Computed values

TaPt [P4/mmm] was studied in SevenNet-l3i5 (machine-learned potential), where its bulk modulus K equals 230 GPa.